Cd1 Hg3 S6 Zn2 (P3m1) | Stillinger-Weber (force field) | modulus of rigidity (Hill average): 30.38 GPa | modulus of elasticity (Hill average): 80.87 GPa | stiffness matrix element C11: 124.0 GPa | stiffness matrix element C12: 58.86 GPa | stiffness matrix element C13: 56.03 GPa | stiffness matrix element C33: 128.4 GPa
Ag2 Al6 Cu1 (P-3m1) | PET-OMAD-S (machine-learned potential) | modulus of rigidity (Hill average): 33.34 GPa | modulus of elasticity (Hill average): 88.85 GPa | stiffness matrix element C11: 135.7 GPa | stiffness matrix element C12: 68.25 GPa | stiffness matrix element C13: 60.92 GPa | stiffness matrix element C33: 143.7 GPa
As1 Bi3 In4 (R3m) | SevenNet-l3i5 (machine-learned potential) | modulus of rigidity (Hill average): 10.44 GPa | modulus of elasticity (Hill average): 28.82 GPa | stiffness matrix element C11: 52.76 GPa | stiffness matrix element C12: 34.25 GPa | stiffness matrix element C13: 31.59 GPa | stiffness matrix element C33: 63.72 GPa
V4CuGa (Cmmm) | MACE-MPA-0 (machine-learned potential) | modulus of rigidity (Hill average): 56.20 GPa | modulus of elasticity (Hill average): 148.0 GPa | Poisson's ratio (Hill): 0.317 | longitudinal wave velocity of the polycrystalline aggregate: 5.530 km s⁻¹ | polycrystalline shear wave velocity: 2.866 km s⁻¹ | elastic Debye temperature θD: 399.8 K
La3 O1 Y1 (Pm-3m) | MACE-MPA-0 (machine-learned potential) | modulus of rigidity (Hill average): 31.25 GPa | modulus of elasticity (Hill average): 78.67 GPa | stiffness matrix element C11: 80.79 GPa | stiffness matrix element C12: 41.03 GPa | stiffness matrix element C44: 42.33 GPa | Poisson's ratio (Hill): 0.259
Cd2 Se1 Te4 Zn3 (R3m) | Stillinger-Weber (force field) | modulus of rigidity (Hill average): 21.77 GPa | modulus of elasticity (Hill average): 57.03 GPa | stiffness matrix element C11: 83.03 GPa | stiffness matrix element C12: 35.95 GPa | stiffness matrix element C13: 32.64 GPa | stiffness matrix element C33: 81.46 GPa
Ac2 Ba2 Br1 I1 O4 (Amm2) | BEEF-vdW | modulus of rigidity (Hill average): 13.26 GPa | modulus of elasticity (Hill average): 34.61 GPa | maximum zone-centre phonon frequency ω_max of the modelled cell: 521.4 cm^-1 | energy of mixing ΔE_mix (reference states: BaAcO2I and BaAcO2Br, both in space group I4mm): 2.579 meV per atom | Poisson's ratio (Hill): 0.304 | longitudinal wave velocity of the polycrystalline aggregate: 2.802 km s⁻¹
K4 Se1 Te1 (R-3m) | PET-OMat-S (machine-learned potential) | modulus of rigidity (Hill average): 7.27 GPa | modulus of elasticity (Hill average): 18.64 GPa | stiffness matrix element C11: 23.57 GPa | stiffness matrix element C12: 9.47 GPa | stiffness matrix element C13: 9.67 GPa | stiffness matrix element C33: 23.78 GPa
In5 N2 P1 Sb2 (Imm2) | MACE-MPA-0 (machine-learned potential) | modulus of rigidity (Hill average): 20.13 GPa | modulus of elasticity (Hill average): 54.07 GPa | maximum zone-centre phonon frequency ω_max of the modelled cell: 436.8 cm^-1 | Poisson's ratio (Hill): 0.343 | Vickers hardness (empirical model): 3.040 GPa | longitudinal wave velocity of the polycrystalline aggregate: 3.759 km s⁻¹
Zn4SnGeO8 (F-43m) | rigid-ion Morse (force field) | modulus of rigidity (Hill average): 62.21 GPa | modulus of elasticity (Hill average): 165.3 GPa | stiffness matrix element C11: 204.3 GPa | stiffness matrix element C12: 138.3 GPa | stiffness matrix element C44: 94.95 GPa | Poisson's ratio (Hill): 0.328
S1 Te2 Zn3 (Cc) | Stillinger-Weber (force field) | modulus of rigidity (Hill average): 32.00 GPa | modulus of elasticity (Hill average): 85.26 GPa | maximum zone-centre phonon frequency ω_max of the modelled cell: 426.5 cm^-1 | Poisson's ratio (Hill): 0.332 | longitudinal wave velocity of the polycrystalline aggregate: 4.916 km s⁻¹ | polycrystalline shear wave velocity: 2.466 km s⁻¹
Ag1 Cs1 F5 (C2/m) | PET-MAD-S 1.6 (machine-learned potential) | modulus of rigidity (Hill average): 13.14 GPa | modulus of elasticity (Hill average): 33.52 GPa | Poisson's ratio (Hill): 0.275 | longitudinal wave velocity of the polycrystalline aggregate: 3.057 km s⁻¹ | polycrystalline shear wave velocity: 1.703 km s⁻¹ | elastic Debye temperature θD: 217.1 K
Al3PAs2 (I-4m2) | PET-OMat-S+D3(BJ) (machine-learned potential) | modulus of rigidity (Hill average): 41.55 GPa | modulus of elasticity (Hill average): 105.8 GPa | stiffness matrix element C11: 142.1 GPa | stiffness matrix element C12: 32.28 GPa | stiffness matrix element C13: 59.34 GPa | stiffness matrix element C33: 114.0 GPa
YSc2InN4 (I4/mmm) | PET-MAD-S 1.6 (machine-learned potential) | modulus of rigidity (Hill average): 122.5 GPa | modulus of elasticity (Hill average): 300.2 GPa | stiffness matrix element C11: 331.0 GPa | stiffness matrix element C12: 93.04 GPa | stiffness matrix element C13: 113.6 GPa | stiffness matrix element C33: 337.6 GPa
Ga1 H2 K1 (Cmcm) | PBEsol | modulus of rigidity (Hill average): 12.42 GPa | modulus of elasticity (Hill average): 31.08 GPa | Poisson's ratio (Hill): 0.251 | longitudinal wave velocity of the polycrystalline aggregate: 3.780 km s⁻¹ | polycrystalline shear wave velocity: 2.179 km s⁻¹ | elastic Debye temperature θD: 277.0 K
Au1 Cs4 P2 Rb1 (R-3m) | PET-MAD-S 1.6+D3(BJ) (machine-learned potential) | modulus of rigidity (Hill average): 5.25 GPa | modulus of elasticity (Hill average): 14.26 GPa | stiffness matrix element C11: 32.43 GPa | stiffness matrix element C12: 15.94 GPa | stiffness matrix element C13: 2.86 GPa | stiffness matrix element C33: 43.03 GPa
Cd2 Hg3 Te6 Zn1 (P3m1) | PBEsol | modulus of rigidity (Hill average): 14.68 GPa | modulus of elasticity (Hill average): 39.50 GPa | stiffness matrix element C11: 65.36 GPa | stiffness matrix element C12: 32.50 GPa | stiffness matrix element C13: 28.82 GPa | stiffness matrix element C33: 71.95 GPa
Cl6 Ir1 K2 Li1 (I4/m) | PET-MAD-S 1.6 (machine-learned potential) | modulus of rigidity (Hill average): 10.33 GPa | modulus of elasticity (Hill average): 27.67 GPa | stiffness matrix element C11: 49.88 GPa | stiffness matrix element C12: 12.59 GPa | stiffness matrix element C13: 23.67 GPa | stiffness matrix element C33: 39.31 GPa
B2 Ca1 O6 Y1 (R-3) | HISS | modulus of rigidity (Hill average): 41.85 GPa | modulus of elasticity (Hill average): 110.5 GPa | stiffness matrix element C11: 191.0 GPa | stiffness matrix element C12: 85.00 GPa | stiffness matrix element C13: 73.60 GPa | stiffness matrix element C33: 114.8 GPa
Ba1 O9 Sn2 Sr2 Zr1 (P3m1) | rigid-ion Morse (force field) | modulus of rigidity (Hill average): 93.56 GPa | modulus of elasticity (Hill average): 235.3 GPa | stiffness matrix element C11: 283.6 GPa | stiffness matrix element C12: 97.19 GPa | stiffness matrix element C13: 104.6 GPa | stiffness matrix element C33: 276.1 GPa
Br3 Ge2 I1 (P-3m1) | rVV10 | modulus of rigidity (Hill average): 10.03 GPa | modulus of elasticity (Hill average): 25.78 GPa | stiffness matrix element C11: 43.94 GPa | stiffness matrix element C12: 13.45 GPa | stiffness matrix element C13: 11.70 GPa | stiffness matrix element C33: 25.45 GPa
Al3 Ga1 Sb4 (P-4m2) | PET-OMAD-S (machine-learned potential) | modulus of rigidity (Hill average): 28.44 GPa | modulus of elasticity (Hill average): 71.10 GPa | stiffness matrix element C11: 91.16 GPa | stiffness matrix element C12: 16.15 GPa | stiffness matrix element C13: 34.63 GPa | stiffness matrix element C33: 73.61 GPa
C1 Ge3 Pb4 (Amm2) | PET-OMAD-S (machine-learned potential) | modulus of rigidity (Hill average): 9.58 GPa | modulus of elasticity (Hill average): 25.39 GPa | Poisson's ratio (Hill): 0.325 | longitudinal wave velocity of the polycrystalline aggregate: 2.252 km s⁻¹ | polycrystalline shear wave velocity: 1.146 km s⁻¹ | elastic Debye temperature θD: 122.9 K
Ge4SSe2Te (Cmmm) | PBEsol | modulus of rigidity (Hill average): 46.85 GPa | modulus of elasticity (Hill average): 113.1 GPa | Poisson's ratio (Hill): 0.207 | longitudinal wave velocity of the polycrystalline aggregate: 4.687 km s⁻¹ | polycrystalline shear wave velocity: 2.848 km s⁻¹ | elastic Debye temperature θD: 335.1 K
Ag1 La2 O1 P2 (C2/m) | PBEsol | modulus of rigidity (Hill average): 34.82 GPa | modulus of elasticity (Hill average): 92.23 GPa | Poisson's ratio (Hill): 0.324 | longitudinal wave velocity of the polycrystalline aggregate: 4.610 km s⁻¹ | polycrystalline shear wave velocity: 2.350 km s⁻¹ | elastic Debye temperature θD: 287.1 K
Au1 Ni7 (Fm-3m) | EAM (force field) | modulus of rigidity (Hill average): 69.46 GPa | modulus of elasticity (Hill average): 183.2 GPa | stiffness matrix element C11: 221.7 GPa | stiffness matrix element C12: 141.9 GPa | stiffness matrix element C44: 100.6 GPa | Poisson's ratio (Hill): 0.319
Ge3 Pb1 (P-4m2) | PET-OMat-S (machine-learned potential) | modulus of rigidity (Hill average): 23.34 GPa | modulus of elasticity (Hill average): 59.95 GPa | stiffness matrix element C11: 79.27 GPa | stiffness matrix element C12: 25.57 GPa | stiffness matrix element C13: 34.87 GPa | stiffness matrix element C33: 67.35 GPa
C2 Nb3 Si2 V1 (Pm) | SevenNet-l3i5 (machine-learned potential) | modulus of rigidity (Hill average): 71.39 GPa | modulus of elasticity (Hill average): 188.2 GPa | Poisson's ratio (Hill): 0.318 | longitudinal wave velocity of the polycrystalline aggregate: 6.519 km s⁻¹ | polycrystalline shear wave velocity: 3.369 km s⁻¹ | elastic Debye temperature θD: 471.3 K
B2 O5 Sr1 Zn1 (C2) | SevenNet-0+D3(BJ) (machine-learned potential) | modulus of rigidity (Hill average): 28.29 GPa | modulus of elasticity (Hill average): 73.41 GPa | Poisson's ratio (Hill): 0.297 | longitudinal wave velocity of the polycrystalline aggregate: 4.987 km s⁻¹ | polycrystalline shear wave velocity: 2.678 km s⁻¹ | elastic Debye temperature θD: 389.9 K
Sr2TeCl2 (P-3m1) | PBEsol | modulus of rigidity (Hill average): 17.19 GPa | modulus of elasticity (Hill average): 44.59 GPa | stiffness matrix element C11: 55.68 GPa | stiffness matrix element C12: 26.83 GPa | stiffness matrix element C13: 28.69 GPa
Cd2 Ge1 Sc1 (P4/mmm) | PET-OMat-S (machine-learned potential) | modulus of rigidity (Hill average): 27.52 GPa | modulus of elasticity (Hill average): 72.47 GPa | stiffness matrix element C11: 102.3 GPa | stiffness matrix element C12: 71.61 GPa | stiffness matrix element C13: 44.66 GPa | stiffness matrix element C33: 80.86 GPa
S1 Sc2 Se2 (Immm) | LDA | modulus of rigidity (Hill average): 39.80 GPa | modulus of elasticity (Hill average): 98.51 GPa | Poisson's ratio (Hill): 0.238 | longitudinal wave velocity of the polycrystalline aggregate: 5.157 km s⁻¹ | polycrystalline shear wave velocity: 3.025 km s⁻¹ | elastic Debye temperature θD: 359.8 K